formula; symmetry; theory; theoretical offset of the lowest direct bandgap above the fundamental bandgap with the GLLB-SC functional [eV]
orthorhombic SrCaSn; Pnma, orthorhombic; GLLB-SC; 0.00